DFT results

crystal	space group	case	method	surface energy γ [J/m2]
Ti3Al	P63/mmc	(10-10) surface, 19.7 Å film	PBEsol	2.25
(100) Cu2GeS2Te surface	Imm2, #44	7.8 Å thick layer	PET-OMat-S (machine-learned potential)	0.29